At the rev-vdW-DF2 level, the band of the antisymmetric Mo-C stretch of C bonded to three Mo, O and W (the 3rd highest in wavenumber of 3 such; one mode per cell) at the reacting site after the step W(CO)6 → W(CO)5* + CO* on bare Mo(110) (1.1 nm² cell) (remark: not checked against measurements; the product may have lower forms) shows an I<sub>IR</sub> per cell (E ⊥ surface) of 0.1 km/mol. According to HSE06, an antimony substitutional on hafnium (Sb<sub>Hf</sub>) in zircon-type HfSiO<sub>4</sub> (total magnetic moment 1 μB for q = -2 and 0 μB for q = -3) (remark: one charge is never the lowest (negative U)) has a configuration-coordinate difference ΔQ between the q = -2 and q = -3 equilibrium geometries of 10.32 amu^½ Å and a peak atomic displacement for the -2/-3 charge-state pair of 1.38 angstrom. At the RPBE//rev-vdW-DF2 level, the decomposition of CH<sub>3</sub>CH<sub>2</sub>I* to CH<sub>3</sub>CHI* + H* over Rh(111) in the presence of coadsorbed cyclopentadienyl (Cp) at 1.9 nm⁻² (1.57 nm² of surface per periodic cell) (remark: only an estimate, as no saddle converged; a reactant or product has no intact minimum; further bonds break past the saddle; the reactant is unbound in this method, so this means little) shows a forward barrier E<sub>a</sub>,fwd, referenced to the adsorbed reactant of 0.66 eV. At the r2SCAN ΔSCF level, an In atom (with a share of the trapped electrons; neighbours O at 2.11, 2.12 and 2.39 Å; nearest metal Zn at 2.68 Å; 1.38 Å from the defect) at an O vacancy with one H 4.8 Å away (charge -1; as H on metal; the missing O was bonded to 1 In and 2 Zn; the metals nearest to the vacant site are In at 1.4 Å, Zn at 2.0 Å, Zn at 2.5 Å, Zn at 3.1 Å and Zn at 3.3 Å) in amorphous oxide with a metal composition of In:Ga:Zn = 1:1:2 (remark: not checked against measurements; a learned potential made the glass; metals trap two of the electrons, and in HSE06 such forms are almost never as stable as charge +1; without the cell's charged background, about 0.2 eV higher per unit of positive charge) shows an In 3d BE shift vs. mean In BE of the defect-free film of -0.60 eV.